Computed values

[DFT-r2SCAN] CaSiP2 (P41212), at 600 K: lattice thermal conductivity = 1.2 W/(m K), isotopically pure lattice thermal conductivity = 1.2 W/(m K), lattice thermal conductivity in 100 nm grains = 1.1 W/(m K), lattice thermal diffusivity = 0.64 mm²/s, isochoric heat capacity = 1.88 MJ/(m³ K), heat capacity weighted anharmonic linewidth percent of frequency = 3.4
[r2SCAN+rVV10] Al2SrAs2 (R-3m), 600 K: lattice thermal conductivity = 5.7 W/(m K), isotopically pure lattice thermal conductivity = 5.7 W/(m K), lattice thermal conductivity in 100 nm grains = 4.3 W/(m K), lattice thermal diffusivity = 3.5 mm²/s, isochoric heat capacity = 1.65 MJ/(m³ K), heat capacity weighted anharmonic linewidth percent of frequency = 1.8